Simulation summary

CCSD(T)//ωB97X-D3(BJ) gives dissociative electron attachment to gas-phase ZnCl(NH2) yielding Cl⁻ and Zn(NH2) (remark: not checked against measurements) a 0 K thermochemical threshold energy of 1.16 eV.

r²SCAN-D4//ωB97X-D3(BJ) gives the gas-phase dissociative electron attachment e⁻ + ZnMe(SMe) → ZnMe⁻ + SMe (remark: not checked against measurements) a 0 K thermochemical threshold energy of 2.57 eV.

ωB97M-V//ωB97X-D3(BJ) gives the gas-phase ion-pair formation e⁻ + SnBrI2 → SnI2⁺ (rearranged) + Br⁻ + e⁻ (remark: not checked against measurements) a 0 K thermochemical threshold energy of 7.06 eV.

PBE0-D3(BJ)//ωB97X-D3(BJ) gives the dissociative attachment process e + MoOF → F + MoO⁻ in the gas phase (remark: not checked against measurements; a ground state's spin is unsure) a 0 K thermochemical threshold energy of 4.93 eV.